a single F adatom on Cu(111) was studied in RPBE (remark: the same calculation in r2SCAN+rVV10 missed its lab check on barriers), where its hopping diffusion barrier in the easiest direction equals 0.068 eV.